undercoordinated Si atom with a dangling bond and bonds to one O and two Si near the dielectric-semiconductor interface in model 2 of the HfO2/SiO2/Si(001) stack, 0.5 Å into the Si from interface 4, the lower (001) face of Si against SiO2, total charge 0, reaction: Si-H → H in one of that atom's back bonds
functional: RPBE + transition-state theory with a kT/h prefactor
remark: one path at one site in one model; the same calculation in HSE06 missed its lab check
log10 of the forward rate constant (s⁻¹) from the ZPE-corrected barrier at 125 °C: -9.3
log10 of the forward rate constant (s⁻¹) from the ZPE-corrected barrier at 400 °C: 0.0

a-InGaZnO (In:Ga:Zn = 3:2:1), O atom (bonded to 2 In and 1 Ga; 2.67 Å from the defect) at an O vacancy (charge +2; the missing O was bonded to 2 In and 1 Ga; nearest metals Ga at 2.3 Å, In at 2.5 Å, In at 2.6 Å, Zn at 2.9 Å and In at 3.1 Å)
functional: r2SCAN
remark: not checked against measurements; a learned potential made the glass; without the cell's charged background, about 0.2 eV higher per unit of positive charge; with the core hole its sign may differ
O 1s BE shift (initial state only) vs. mean O BE of the defect-free film: -0.04 eV
initial-state contribution to the O 1s binding energy shift, referenced to the same atom with no defect present: -0.03 eV

the second transition state in the aqueous cleavage of the Si-O bond of Si(C6H5)(OH)2-OSiH3 (a cluster model of a low-k film or a silane's monolayer) by H3PO4, 3 further explicit waters, etchant at 1 mol/L, associative path; at this point: H transfer
functional: ωB97M-V/SMD//B3LYP-D4
Wiberg bond index of the Si–O bond to the leaving group: 0.45
IAO-derived charge of the silicon center: 1.77 e
IAO charge on the leaving O: -0.93 e

O vacancy near the interface of amorphous Al2O3 on monolayer MoS2, 4.4 Å from interface 1 in a-Al2O3, coordinated by 3 Al
functional: TASK
remark: one site in one model; shallow levels aren't counted; includes a wider rearrangement of the stack; a lower structure may be missing
energetically favored charge state across the whole bandgap of monolayer (ML) MoS2: 2 e

diamond (C), substitutional Mg impurity (Mg(C)), neutral charge state, spin magnetic moment 2 μB
functional: HSE06 (partly with r2SCAN force constants) + T-matrix
remark: not checked against measurements; leaves out scattering by the defect's spin or reorientation; rough, as its spin state depends on the k-points; rough, as a distortion around the defect is nearly unstable
minimum resonant phonon-scattering frequency, sharp or broad, from the phase shifts δ(ω): 3.8 THz

gas-phase ion-pair formation e⁻ + Mn(EtCp)(OH) → Mn(OH)⁺ + EtCp⁻ + e⁻
functional: B2GP-PLYP-D3(BJ)//ωB97X-D3(BJ)
remark: not checked against measurements
Eth (thermochemical, 0 K): 8.96 eV

SiO2(101) surface in the α-cristobalite phase with a silanol number of 4.9 OH/nm² (single silanols), etch step (*NH)Si(CH3)3 + HF(g) + H2O(g) → *NH2 + H2O(g) + SiF(CH3)3(g) (HF breaking the last Si-N back bond, with H2O as the proton's relay), in-plane cell area of 1.63 nm²
functional: RPBE//r2SCAN+rVV10
remark: r2SCAN+rVV10 missed its lab check on barriers; a better way to the gas may need less
ΔE_overall (maximum of later-state minus earlier-state energy, incl. desorption): 0.84 eV

Al2O3 (amorphous, F coverage 7.2 nm⁻²), etch step *AlF + *O + HF(g) + HF(g) → *AlF-F + *O-H + HF(g) (HF splitting its H-F bond over AlF and O, with a second HF as the proton's relay), one Al at the site, pre-reaction Al–F 1.78 Å, Al–O 1.80/1.88/1.88/1.88 Å, 1.11 nm² supercell
functional: r2SCAN+rVV10
remark: one patch of a glass that a learned potential made; one site of one small amorphous model; the surface is metastable, as it has a lower form
ΔZPE‡ (relative to the adsorbed state): -0.06 eV
ZPE correction to ETS (referenced to the separated reactants): 0.06 eV
ZPE correction to the coadsorption energy of both molecules before reaction: 0.12 eV
zero-point energy correction to the reaction energy from separated reactants to separated products: 0.10 eV

HfZrO4 (space group Pc), N on O's site, on the O site with 2 Hf + 1 Zr neighbours at a mean 2.11 Å, net spin 1 μB at charge +2 and 0 μB at charge +1, in a metastable form at charge +1
functional: HISS
remark: this method missed its lab check
trap level Et − Ev (+2/+1): 2.80 eV
trap depth Ec − Et (+2/+1): 3.70 eV

orthorhombic GeAsSe (space group Pnna), Te incorporated on the Se sublattice (Te(Se))
functional: HSE06
remark: a further charge may be stable
only stable charge state: 0.00 e

plasma-free ALD of Ni metal on Ni(111) by successive pulses of Ni(CO)4, O2 and NH3, doses: 10 Pa for 2 s then 100 Pa for 10 s then 100 Pa for 10 s, with 5 s purges
functional: a mean-field microkinetic model on r2SCAN+rVV10//rev-vdW-DF2 (worse than guessing on published processes)
remark: this model missed its lab check; the model has no sink for the precursor's carbon, so any that stays limits growth; saturation is unsure, as dense layers rebuild the surface; self-limited growth
net number of Ni atoms deposited per unit area per cycle at 100 °C: 5.1 atoms/nm²

Ga2O3 (amorphous), reaction Ga-O + HF → Ga-F + H-O of one molecule with one Ga-O bond, site selected for a low-lying product state, Ga–O distance 1.78 Å, first shell of 4 O for the attacked Ga and 2 Ga for the leaving O, Ga–O–Ga = 140°
functional: rev-vdW-DF2 on r2SCAN+rVV10 geometries
remark: the same calculation in r2SCAN+rVV10 missed its lab check on reaction energies; a learned potential made the glass; other bonds change too; the search is unsure in glasses with a metal; the molecule falls apart with no barrier; the attacked bond doesn't fully break
reaction energy relative to the gas-phase molecule and the pristine glass (negative = exothermic): -1.54 eV

a-Ga-Zn-O (cation ratio Ga:Zn = 1:2), O atom (bonded to 3 Zn at 1.91 to 1.95 Å), pristine structure from quench run 4
functional: r2SCAN
remark: such values missed their lab check; a learned potential made the glass
¹⁷O NMR quadrupolar coupling parameter C_Q: 2.57 MHz
quadrupolar asymmetry parameter ηQ: 0.53

CO on GaAs(110) with full OH coverage of the top Ga atoms and full H coverage of the top As atoms (one per atom), molecular adsorption, coverage 0.74 nm⁻²
functional: r2SCAN+rVV10
remark: the surface is metastable, as it has a lower form; at best metastable, as a reacted form is lower in r2SCAN+rVV10
adsorbate net charge from Bader analysis: 0.00 e
vacuum level shift ΔE_vac due to adsorption: -0.04 eV

monoclinic HfO2, pair made of Nb incorporated on the Hf sublattice and an O vacancy (Nb(Hf)–V(O)), charge -3, spin 1, on the O site with 3 Hf at a mean 2.08 Å, about C1 symmetry, nucleus: O with 3 Hf at 2.07 to 2.15 Å, 2.83 Å from the atom with the most spin
functional: HSE06
remark: the ground state is unsure
isotropic hyperfine parameter a for ¹⁷O: -7.70 MHz
¹⁷O anisotropic HFCC A_aniso (A∥ = A_iso + 2A_aniso): -1.15 MHz
eQV_zz/h at the ¹⁷O nucleus: 1.76 MHz
electric field gradient asymmetry parameter: 0.42
spin density integrated over the atom's Voronoi cell: 0.026 electrons
site-projected net spin of s character (PAW sphere): 0.002 electrons

a-In-Ga-O (cation ratio In:Ga = 1:5), O atom (bonded to 1 In and 2 Ga at 1.81 to 2.31 Å), pristine structure from quench run 6
functional: r2SCAN
remark: such values missed their lab check; a learned potential made the glass
¹⁷O NMR quadrupolar coupling parameter C_Q: 4.90 MHz
quadrupolar asymmetry parameter ηQ: 0.40